DFT (r2SCAN) gives Tc3Ir (space group P63/mmc) a bulk modulus K of 335 GPa.
DFT (r2SCAN) gives B2 Ba3 O9 W1 (space group R3m) a bulk modulus K of 83 GPa.